DFT results

[HSE] hexagonal As1 Ba3 Na3 Sb2(101̄0) surface (P6̄2m, #189), t_film = 21.6 Å: specific surface energy = 0.6 J/m^2
[GGA-PBEsol] tetragonal Ba1 Si2 Zn2(100) surface (I4/mmm, #139), t_film = 4.4 Å: specific surface energy = 0.9 J/m^2
[r²SCAN] NbMnIrAl (F-43m), (110) surface, 8.6 Å film (remark: doubtful): specific surface energy = 1.9 J/m^2
[r²SCAN] orthorhombic Ge1 Pt1 Yb1(010) surface (Pnma, #62), t_film = 4.4 Å (remark: doubtful): specific surface energy = 1.3 J/m^2
[r²SCAN] orthorhombic Al1 Ga3 N6 Sc2(010) surface (Cmmm, #65), t_film = 6.4 Å: specific surface energy = 0.9 J/m^2
[GGA-PBEsol] tetragonal Ni2 Sc1 Zr2(100) surface (P4/mbm, #127), t_film = 3.6 Å: specific surface energy = 2.0 J/m^2
[revTPSS] tetragonal Ca1 S2 Sn1(101) surface (P4/nmm, #129), t_film = 7.6 Å (remark: doubtful: it includes the strain energy of another functional's geometry): specific surface energy = 0.6 J/m^2
[PET-MAD-S 1.6+D3(BJ) (machine-learned potential)] LaCoN3 (C2/m), (010) surface, 6.0 Å film: specific surface energy = 1.1 J/m^2
[PET-OMAD-S (machine-learned potential)] Zn6Se5Te (P31m), (10-10) surface, 18.1 Å film: specific surface energy = 0.3 J/m^2
[PET-MAD-S 1.6 (machine-learned potential)] triclinic Cs1 F7 H1 I1(100) surface (P1̄, #2), t_film = 10.2 Å: specific surface energy = 0.2 J/m^2
[HSE] tetragonal Ga1 Ti3 Zn2(101) surface (P4/mmm, #123), t_film = 8.1 Å (remark: doubtful: it includes the strain energy of another functional's geometry): specific surface energy = 2.1 J/m^2
[GGA-PBEsol] tetragonal Mn1 Pt7 Si2(100) surface (I4/mmm, #139), t_film = 3.9 Å (remark: not the ground state): specific surface energy = 2.1 J/m^2